* (100)-oriented WHfTe₈ surface [P422], 6.6 Å film: PBE vacuum work function 4.55 eV